Calculated properties

1. low-density amorphous InGaZnO4 (4.75 g/cm³), Ga atom (bonded to 4 O; 2.29 Å from the defect) at an O vacancy (charge +2; the missing O was bonded to 2 In and 1 Ga; nearest metals In at 2.2 Å, Ga at 2.3 Å, Zn at 2.8 Å and In at 3.3 Å): DFT (r2SCAN) (remark: not checked against measurements; a learned potential made the glass; includes a lasting rearrangement of the glass; without the cell's charged background, about 0.2 eV higher per unit of positive charge; with the core hole its sign may differ) Ga 1s binding energy shift without final-state effects, relative to the Ga average in the defect-free film -0.02 eV, initial-state Ga 1s core-level shift (CLS) from the same atom's binding energy in the pristine structure 0.22 eV
2. amorphous Ga2O3, Ga atom (bonded to 5 O; 3.86 Å from the defect) at an O vacancy (charge 0; the missing O was bonded to 3 Ga; nearest metals Ga at 1.6 Å, Ga at 1.6 Å, Ga at 3.0 Å, Ga at 3.1 Å and Ga at 3.8 Å): DFT (r2SCAN) (remark: not checked against measurements; a learned potential made the glass; with the core hole its sign may differ) Ga 1s binding energy shift without final-state effects, relative to the Ga average in the defect-free film -0.36 eV, initial-state Ga 1s core-level shift (CLS) from the same atom's binding energy in the pristine structure -0.09 eV
3. amorphous In-Ga-Zn oxide (In:Ga:Zn = 1:1:4), Ga atom (bonded to 4 O; 2.99 Å from the defect) at interstitial H (charge -1; as H on metal; nearest metals Zn at 1.7 Å, Zn at 1.7 Å, In at 2.8 Å, Ga at 3.0 Å and Zn at 3.4 Å): DFT (r2SCAN) (remark: not checked against measurements; a learned potential made the glass; usually not the lowest form at this charge; without the cell's charged background, about 0.2 eV higher per unit of positive charge; with the core hole its sign may differ) Ga 1s binding energy shift without final-state effects, relative to the Ga average in the defect-free film 0.03 eV, initial-state Ga 1s core-level shift (CLS) from the same atom's binding energy in the pristine structure -0.04 eV
4. amorphous In-Ga-Zn-O (In:Ga:Zn = 4:2:3), Ga atom (with a share of the trapped electrons; neighbours O at 1.89, 1.91 and 1.91 Å; nearest metal Zn at 2.71 Å; 1.69 Å from the defect) at an O vacancy (charge 0; the missing O was bonded to 1 In, 1 Ga and 2 Zn; nearest metals Ga at 1.7 Å, Zn at 1.9 Å, Zn at 2.0 Å, In at 2.9 Å and Ga at 3.2 Å): DFT (r2SCAN) (remark: not checked against measurements; a learned potential made the glass; with the core hole its sign may differ) Ga 1s binding energy shift without final-state effects, relative to the Ga average in the defect-free film 0.39 eV, initial-state Ga 1s core-level shift (CLS) from the same atom's binding energy in the pristine structure 0.09 eV
5. non-crystalline Ga-Zn oxide of metal composition Ga:Zn = 1:5, Ga atom (bonded to 4 O; 3.65 Å from the defect) at an O vacancy holding one H (charge +1; as H on metal; the missing O was bonded to 1 Ga and 3 Zn; nearest metals Zn at 1.5 Å, Zn at 2.1 Å, Zn at 2.1 Å, Ga at 2.4 Å and Zn at 3.4 Å): DFT (r2SCAN) (remark: not checked against measurements; a learned potential made the glass; without the cell's charged background, about 0.2 eV higher per unit of positive charge; with the core hole its sign may differ) Ga 1s binding energy shift without final-state effects, relative to the Ga average in the defect-free film -0.45 eV, initial-state Ga 1s core-level shift (CLS) from the same atom's binding energy in the pristine structure 0.08 eV
6. amorphous In-Ga-Zn oxide (In:Ga:Zn = 1:3:2), Ga atom (with a share of the trapped electrons; neighbours O at 1.88, 1.90 and 2.03 Å; nearest metal Zn at 2.47 Å; 1.57 Å from the defect) at an O vacancy holding one H (charge -1; as H on metal; the missing O was bonded to 1 Ga and 3 Zn; nearest metals Ga at 1.6 Å, Zn at 1.6 Å, Ga at 2.0 Å, Ga at 3.2 Å and Ga at 3.3 Å): DFT (r2SCAN) (remark: not checked against measurements; a learned potential made the glass; it may ionize in a larger cell; metals trap two of the electrons, and in HSE06 such forms are almost never as stable as charge +1; without the cell's charged background, about 0.2 eV higher per unit of positive charge; with the core hole its sign may differ) Ga 1s binding energy shift without final-state effects, relative to the Ga average in the defect-free film -0.34 eV, initial-state Ga 1s core-level shift (CLS) from the same atom's binding energy in the pristine structure -0.22 eV
7. amorphous In-Ga-Zn-O (In:Ga:Zn = 1:4:1), Ga atom (bonded to 4 O; 3.89 Å from the defect) at interstitial H (charge +1; as a hydroxyl; nearest metals Ga at 2.4 Å, Ga at 2.5 Å, Ga at 2.6 Å, Ga at 2.6 Å and In at 2.7 Å): DFT (r2SCAN) (remark: not checked against measurements; a learned potential made the glass; without the cell's charged background, about 0.2 eV higher per unit of positive charge; with the core hole its sign may differ) Ga 1s binding energy shift without final-state effects, relative to the Ga average in the defect-free film 0.28 eV, initial-state Ga 1s core-level shift (CLS) from the same atom's binding energy in the pristine structure 0.03 eV
8. non-crystalline In-Ga oxide of metal composition In:Ga = 1:5, Ga atom (neighbours O at 1.84, 1.87, 1.89, 1.94 and 2.10 Å; nearest metal Ga at 2.84 Å), defect-free, quenched sample 1: DFT (r2SCAN) (remark: not checked against measurements; a learned potential made the glass) Ga 1s binding energy shift without final-state effects, relative to the Ga average in the defect-free film -0.49 eV
9. amorphous In-Ga-Zn-O (In:Ga:Zn = 2:1:1), Ga atom (neighbours O at 1.82, 1.88 and 1.88 Å; H at 1.63 Å; nearest metal Zn at 3.15 Å; 1.63 Å from the defect) at an O vacancy holding one H (charge -1; as H on metal; the missing O was bonded to 2 Ga and 1 Zn; nearest metals Ga at 1.7 Å, Ga at 1.9 Å, Zn at 2.4 Å, Ga at 2.6 Å and Ga at 3.7 Å): DFT (r2SCAN) (remark: not checked against measurements; a learned potential made the glass; the structure isn't a minimum in HSE06; metals trap two of the electrons, and in HSE06 such forms are almost never as stable as charge +1; without the cell's charged background, about 0.2 eV higher per unit of positive charge; with the core hole its sign may differ) Ga 1s binding energy shift without final-state effects, relative to the Ga average in the defect-free film 0.51 eV, initial-state Ga 1s core-level shift (CLS) from the same atom's binding energy in the pristine structure 0.40 eV
10. amorphous In-Ga-Zn oxide (In:Ga:Zn = 3:1:2), Ga atom (bonded to 5 O; 3.03 Å from the defect) at an O vacancy (charge 0; the missing O was bonded to 2 In, 1 Ga and 1 Zn; nearest metals Ga at 1.5 Å, In at 1.9 Å, Zn at 2.0 Å, In at 2.6 Å and Ga at 3.0 Å): DFT (r2SCAN) (remark: not checked against measurements; a learned potential made the glass; with the core hole its sign may differ) Ga 1s binding energy shift without final-state effects, relative to the Ga average in the defect-free film 0.13 eV, initial-state Ga 1s core-level shift (CLS) from the same atom's binding energy in the pristine structure -0.03 eV
11. non-crystalline In-Ga oxide of metal composition In:Ga = 1:1, Ga atom (neighbours O at 1.83, 1.85, 1.86 and 1.87 Å; nearest metal Ga at 2.94 Å), defect-free, quenched sample 4: DFT (r2SCAN) (remark: not checked against measurements; a learned potential made the glass) Ga 1s binding energy shift without final-state effects, relative to the Ga average in the defect-free film 0.21 eV
12. non-crystalline Ga-Zn oxide of metal composition Ga:Zn = 5:1, Ga atom (neighbours O at 1.82, 1.85 and 1.86 Å; H at 1.60 Å; nearest metal Zn at 3.10 Å; 1.6 Å from the defect) at an O vacancy holding one H (charge +1; as H on metal; the missing O was bonded to 2 Ga and 2 Zn; nearest metals Ga at 1.9 Å, Zn at 2.0 Å, Zn at 2.3 Å, Ga at 2.4 Å and Ga at 3.2 Å): DFT (r2SCAN) (remark: not checked against measurements; a learned potential made the glass; without the cell's charged background, about 0.2 eV higher per unit of positive charge; with the core hole its sign may differ) Ga 1s binding energy shift without final-state effects, relative to the Ga average in the defect-free film 0.44 eV, initial-state Ga 1s core-level shift (CLS) from the same atom's binding energy in the pristine structure 0.25 eV
13. amorphous In-Ga-Zn-O (In:Ga:Zn = 1:2:1), Ga atom (bonded to 5 O; 3.88 Å from the defect) at an O vacancy (charge +2; the missing O was bonded to 3 Ga; nearest metals Ga at 2.5 Å, Ga at 2.6 Å, Ga at 2.8 Å, Zn at 3.5 Å and Ga at 3.6 Å): DFT (r2SCAN) (remark: not checked against measurements; a learned potential made the glass; includes a lasting rearrangement of the glass; without the cell's charged background, about 0.2 eV higher per unit of positive charge; with the core hole its sign may differ) Ga 1s binding energy shift without final-state effects, relative to the Ga average in the defect-free film 0.28 eV, initial-state Ga 1s core-level shift (CLS) from the same atom's binding energy in the pristine structure 0.05 eV
14. non-crystalline In-Ga oxide of metal composition In:Ga = 3:1, Ga atom (bonded to 5 O; 3.88 Å from the defect) at an O vacancy holding two H (charge 0; as two H on metals; the missing O was bonded to 1 In and 2 Ga; nearest metals Ga at 1.9 Å, Ga at 2.0 Å, In at 2.3 Å, In at 3.2 Å and Ga at 3.2 Å): DFT (r2SCAN) (remark: not checked against measurements; a learned potential made the glass; with the core hole its sign may differ) Ga 1s binding energy shift without final-state effects, relative to the Ga average in the defect-free film -0.21 eV, initial-state Ga 1s core-level shift (CLS) from the same atom's binding energy in the pristine structure 0.00 eV
15. amorphous In-Ga-Zn-O (In:Ga:Zn = 2:3:1), Ga atom (bonded to 4 O; to 5 O without the defect; 1.90 Å from the defect) at an O vacancy (charge +2; the missing O was bonded to 1 In, 2 Ga and 1 Zn; nearest metals Ga at 1.9 Å, Ga at 2.2 Å, Zn at 2.3 Å, In at 2.7 Å and Ga at 3.0 Å): DFT (r2SCAN) (remark: not checked against measurements; a learned potential made the glass; without the cell's charged background, about 0.2 eV higher per unit of positive charge; with the core hole its sign may differ) Ga 1s binding energy shift without final-state effects, relative to the Ga average in the defect-free film 0.24 eV, initial-state Ga 1s core-level shift (CLS) from the same atom's binding energy in the pristine structure 0.43 eV
16. amorphous In-Ga-Zn-O (In:Ga:Zn = 2:2:1), Ga atom (bonded to 5 O; 3.80 Å from the defect) at interstitial H (charge -1; as H on metal; nearest metals Ga at 1.7 Å, Zn at 1.7 Å, In at 3.0 Å, Ga at 3.0 Å and In at 3.2 Å): DFT (r2SCAN) (remark: not checked against measurements; a learned potential made the glass; usually not the lowest form at this charge; includes a lasting rearrangement of the glass; without the cell's charged background, about 0.2 eV higher per unit of positive charge; with the core hole its sign may differ) Ga 1s binding energy shift without final-state effects, relative to the Ga average in the defect-free film 0.25 eV, initial-state Ga 1s core-level shift (CLS) from the same atom's binding energy in the pristine structure 0.05 eV